First-principles data

La3ScH4I8 [Imm2]; B3LYP (remark: doubtful: it includes the strain energy of another functional's geometry); E_mix (ref. LaHI2 and ScHI2, both P63/mmc) 24.11 meV atom⁻¹
Sc3LaH4I8 [Imm2]; rVV10; E_mix (ref. LaHI2 and ScHI2, both P63/mmc) 24.94 meV atom⁻¹